DFT results

The reaction Hf* + 4 F* + CH3OH(g) → Hf vacancy + HfF3(OCH3)(g) + HF(g) at a top Hf atom (originally bonded to 6 F; already out on the surface, 6.3 Å from its lattice site) on F-terminated m-HfO2(-111) (18.3 F nm⁻²) (with surface reconstruction, 1.31 nm² surface cell) was studied in ωB97M-V//r2SCAN+rVV10 (remark: r2SCAN+rVV10 missed its lab check on which materials etch; the surface has many rebuilt forms, and lower ones may exist; the surface is metastable, as it has a lower form), where its ΔE_overall per atom removed equals 2.92 eV.
The reaction Al* + 3 F* + 2 SiBr4(g) → Al vacancy + AlFBr2(g) + 2 SiFBr3(g) at a top Al atom (originally bonded to 5 F) on α-AlF3(11-20) surface (in-plane supercell area: 1.39 nm2) was studied in RPBE//r2SCAN+rVV10 (remark: r2SCAN+rVV10 missed its lab check on which materials etch), where its ΔE_overall per atom removed equals 1.71 eV.
The reaction Hf* + 4 F* + 2 HI(g) → Hf vacancy + HfF2I2(g) + 2 HF(g) at a top Hf atom (originally bonded to 6 F) on amorphous HfOF2 (1.39 nm² cell) was studied in ωB97M-V//r2SCAN+rVV10 (remark: r2SCAN+rVV10 missed its lab check on which materials etch; one site of one small amorphous model), where its ΔE_overall per atom removed equals 3.72 eV.